Sc2Ir2B (I4/mmm) was studied in r²SCAN, where its formation energy equals -0.80 eV per atom.

Within r2SCAN+rVV10, bromine pentafluoride (BrF5) (#36) is found to have a formation energy of -1.03 eV per atom.